Calculated properties

ScLaSe2O2 (space group Aea2, orthorhombic) | r²SCAN+D3(BJ)-ATM | electron effective mass m*: 0.45 m_e
Mg2Cs2Si2O7 (space group P-31m, trigonal) | DFT-r2SCAN (remark: doubtful) | direction-averaged hole mass m_h (harmonic mean): 1.149 m_e
Pb3MgSeTe3 (space group R3m, rhombohedral) | DFT-PBEsol | direction-averaged hole mass m_h (harmonic mean): 0.464 m_e
Ga3InSb3As (space group Pmm2, orthorhombic), -0.75% uniaxial strain parallel to [100] | MACE-MPA-0 (machine-learned potential) | volume per atom: 29.6 Å³/atom
calcium beryllium zinc telluride (CaBeZnTe3) (space group P3m1, trigonal) | DFT (LDA) | direction-averaged hole mass m_h (harmonic mean): 0.445 m_e
potassium magnesium copper sulfide (KMgCuS2) (space group P2/c, monoclinic), shear strain of +1.5% between the [001] and [010] directions | DFT-PBEsol | mean high-frequency relative permittivity: 4.479 | polarization-averaged long-wavelength refractive index: 2.116
stannite SnCdCu2Te4 | BEEF-vdW | calculated bandgap energy: 0.00 eV
YAu2Al (space group Fm-3m), on the lattice of YAu2In | DFT-r2SCAN | average nearest-neighbour interatomic distance: 3.010 Å | Al-site bond length averaged over the 8 nearest neighbours: 3.010 Å